WZ InAs, absolute temperature 600 K
functional: r2SCAN+rVV10
upper cut-off frequency enclosing 50% of the integrated spectral thermal conductivity κ(ω): 34 cm⁻¹
upper cut-off frequency enclosing 90% of the integrated spectral thermal conductivity κ(ω): 81 cm⁻¹

La2Zr2O7 in C2/m, absolute temperature 300 K
functional: r2SCAN meta-GGA
upper cut-off frequency enclosing 50% of the integrated spectral thermal conductivity κ(ω): 45 cm⁻¹
upper cut-off frequency enclosing 90% of the integrated spectral thermal conductivity κ(ω): 160 cm⁻¹

Ba3P4 in Fdd2, absolute temperature 300 K
functional: r2SCAN+rVV10
upper cut-off frequency enclosing 50% of the integrated spectral thermal conductivity κ(ω): 31 cm⁻¹
upper cut-off frequency enclosing 90% of the integrated spectral thermal conductivity κ(ω): 76 cm⁻¹

InSiP3 in Pnma, at 600 K
functional: r2SCAN meta-GGA
upper cut-off frequency enclosing 50% of the integrated spectral thermal conductivity κ(ω): 62 cm⁻¹
upper cut-off frequency enclosing 90% of the integrated spectral thermal conductivity κ(ω): 212 cm⁻¹